Calculated properties

* bare a-InGaZnO$_4$ surface, N atom (in C6H18N3Si; bonded to 2 C and Si, and to Zn of the surface) of reacted SiH(NMe2)3 (split into C6H18N3Si (on O and Zn) and H (on Ga)), areal coverage of 0.86 per square nanometer: r2SCAN ΔSCF on r2SCAN+rVV10 geometries (remark: its lab check passed, but had no case like this; one small patch, and a learned potential made the glass; other products may be lower) N 1s XPS peak position on a binding-energy scale zeroed at the adsorbate-free surface's vacuum level and calibrated with one measured line 405.26 eV
* 2H-MoS2 in P63/mmc, Si on S's site: HSE06 (remark: not converged with the cell's size) (0/-) CTL above the VBM 0.43 eV, (0/-) CTL below the CBM 1.01 eV